Computed values

crystal  symmetry  functional  average volume of lithium atoms by Bader partitioning [Å³]  average volume of tin atoms by Bader partitioning [Å³]  average volume of bromine atoms by Bader partitioning [Å³]
LiSn2Br6  Pnnm  r2SCAN+rVV10  4.0  20.5  38.1